DFT results

* bare Ru(0001), recoil ejection of Ru from the surface, kick along the outward normal to the Ru atom, which has 9 Ru-Ru bonds to the surface and is outermost, 0.76 nm² cell at 0 K, one trajectory after a recoil of 8.643 eV: r2SCAN molecular dynamics Ru kinetic energy perpendicular to the surface at 14.32 fs 7.63 eV, Ru kinetic energy perpendicular to the surface at 26.45 fs 6.62 eV, Ru kinetic energy perpendicular to the surface at 42.33 fs 5.27 eV, Ru kinetic energy perpendicular to the surface at 60.51 fs 3.79 eV, Ru kinetic energy perpendicular to the surface at 78.39 fs 2.71 eV, Ru kinetic energy perpendicular to the surface at 104.54 fs 1.71 eV